DFT results

NaFeO3 (Fddd) by r2SCAN+U → net moment 0.00 μB/atom
monoclinic Rb<sub>2</sub>TiSiO<sub>5</sub> (C2/m, #12) by DFT (r2SCAN) → net moment 0.00 μB/atom
tetragonal CsHg<sub>4</sub>Bi<sub>3</sub> (P4/mmm, #123) by DFT (PBE) → net moment 0.00 μB/atom
tetragonal CALGO (I4mm, #107) by DFT (PBE) → net moment 0.00 μB/atom